Calculations on InTlK2Sb2 in Cm, No. 8 with LAK yield a mean electron effective mass of 0.20 electron masses.